Calculations on the reaction Ru(cymene)(chd)* → Ru(chd)* + cymene* on Ru(10-15) precovered with 5.9 CO per nm² (1.69 nm² cell, chd: 1,3-cyclohexadiene, cymene: p-cymene) with r²SCAN+rVV10//rev-vdW-DF2 (remark: the same calculation in rev-vdW-DF2 missed its lab check on clean surfaces' barriers; an adsorbate's ring lies on the surface, and has nearly left its metal; the barrier may be too high, as the path starts above the reactants' lowest state; only an estimate, as no saddle converged) yield a barrier height from the adsorbed reactant to the transition state of 1.48 eV.
Calculations on the elementary step CH3CH2I* → CH2CH2I* + H* on Cl-covered Rh(111) with 6.0 preadsorbed Cl atoms per nm² (1.01 nm² cell) with rev-vdW-DF2 (remark: this method missed its lab check on clean surfaces' barriers) yield a barrier height from the adsorbed reactant to the transition state of 1.15 eV, a reverse activation barrier from the separately adsorbed products of 0.54 eV and a transition-state destabilisation relative to the clean surface, both energies referenced to the gas (positive = less stable) of 1.28 eV.